Crystal; System; Theory; Remark; Length of the shortest adsorbate-to-surface O-Sn bond [angstrom]; Largest change in C–O bond distance upon adsorption [angstrom]; Largest change in C–H bond distance upon adsorption [angstrom]; Largest change in O–H bond distance upon adsorption [angstrom]
HCOOH adsorbed on bare rutile SnO2(110); coverage 0.78 per nm², intact; r2SCAN+rVV10; at best metastable, as a reacted form is lower in r2SCAN+rVV10; 2.19; -0.038; 0.006; 0.004